Simulation summary

According to DFT (LDA), Ca/Sn co-substituted wurtzite AlN with cation-site fractions of 8.33% Ca and 8.33% Sn (stress-free, one quasi-random Al40Ca4Sn4N48 cell) (remark: not checked against measurements) has a lattice constant a of 3.172 Å and a unit-cell dimension along the c axis of 5.055 Å.
At the r2SCAN+rVV10 level, Ti(NEtMe)4 adsorbed on bare Cu(111) (coverage 0.67 per nm², intact) (remark: this method missed its lab check) shows a ΔE_ads (negative means binding) of -1.63 eV.
According to r2SCAN on r2SCAN+rVV10 geometries, a surface Al atom (bonded to 6 Ru and 4 Al, and to C of the adsorbate; level with the adsorbate-free surface's top heavy atom) beside intact adsorbed CH3 on bare RuAl (110) substrate (coverage 1.00 per nm²) has a ground-state QTAIM charge of Al of 1.90 e and an Al Bader charge (core-hole state, incl. hole charge) of 0.56 e.
According to B3LYP-D4/C-PCM, the SiF₃–OAs(OH)₂ molecule in water (before any attack on the bond shown by the dash) has a r(Si–O_leaving) of 1.585 Å.
According to ωB97M-V/SMD//B3LYP-D4 with no outer waters and a literature proton hydration energy, the dissociation of aqueous N₂H₅⁺ into H⁺ and N₂H₄ (ligand, in any protonation state: hydrazine) (remark: this method missed its lab check; the method's mean absolute error on like measurements is 3.0 log units) has a negative base-10 logarithm of the acid dissociation constant at 25 °C of 5.5 and a ΔG°_rxn(25 °C) of 31.4 kJ/mol.
At the ωB97M-V//ωB97X-D3(BJ) level, the gas-phase dissociative electron attachment e⁻ + ScMe2 → ScMe⁻ + CH3 (remark: not checked against measurements) shows a thermochemical reaction threshold ΔE(0 K) of 1.97 eV.
According to HSE06 on r2SCAN geometries, the metal atom (of those within 4 Å) whose 1s level changes most at interstitial H (charge +1) in amorphous In-Ga-Zn oxide (In:Ga:Zn = 2:2:1) (remark: such values missed their lab check; a learned potential made the glass; some sites include a lasting rearrangement of the glass) has an absolute ⁷¹Ga C_Q (highest of 11 sites where that metal is Ga) of 41.3 MHz, a standard deviation (1σ) of the magnitude of the ⁷¹Ga quadrupolar coupling constant C_Q over 11 sites where that atom is Ga of 8.7 MHz, a size of the quadrupole coupling C_Q of ⁷¹Ga (mean over the 8 sites where it's bonded to 4 O) of 23.8 MHz and a size of the quadrupole coupling C_Q of ⁷¹Ga (mean over the 3 sites where it's bonded to 5 O) of 18.6 MHz.
At the harmonic transition-state theory on RPBE//rev-vdW-DF2 level, the reaction Ti(N(CH3)2)2(NH2)Cl2* → Ti(N(CH3)2)2(NH)Cl2* + H* on N/Ti-terminated TiN(100) shows a log₁₀ of the forward rate constant kf (s⁻¹) at 200 °C of 1.0, a log₁₀ of the forward rate constant kf (s⁻¹) at 300 °C of 3.0, a log₁₀ of the forward rate constant kf (s⁻¹) at 400 °C of 4.5 and a log10 of the reverse rate constant in s⁻¹ at 300 °C, per site at unit coverages of 6.0.